DFT results

r2SCAN+rVV10 run on Zn2PI (space group I-42d, No. 122) finished: heat of formation = -0.43 eV atom⁻¹
r2SCAN run on KNa5AlAs3 (space group C2/m, No. 12) finished: heat of formation = -0.54 eV atom⁻¹
r2SCAN run on SnSi10N14 (space group P21/m, No. 11) finished: heat of formation = -1.15 eV atom⁻¹
HSEsol run on NaCuGe2Te3 (space group P63mc, No. 186) finished: heat of formation = -0.28 eV atom⁻¹
r2SCAN run on Cu8AlGe (space group P21, No. 4) finished: heat of formation = -0.06 eV atom⁻¹
r2SCAN run on ZnGaF5 (space group P-1, No. 2) finished: heat of formation = -2.74 eV atom⁻¹
r2SCAN run on Nb2VO6 (space group P42/mnm) finished: heat of formation = -2.82 eV atom⁻¹
optB86b-vdW run on PoSe3 (space group P2/m, No. 10) finished: heat of formation = -0.04 eV atom⁻¹
r2SCAN run on Li2O (space group I41/amd) finished: heat of formation = -1.88 eV atom⁻¹ [experimental value: Li2O (Fm-3m): formation enthalpy = -599 kJ/mol (298 K)]
r2SCAN+rVV10 run on Cs2MgGeTe4 (space group C2, No. 5) finished: heat of formation = -0.88 eV atom⁻¹
r2SCAN run on NaBa2SrTi2Ta2O12 (space group R-3m) finished: heat of formation = -3.24 eV atom⁻¹
r2SCAN run on Sc3B4S (space group R-3m, No. 166) finished: heat of formation = -1.14 eV atom⁻¹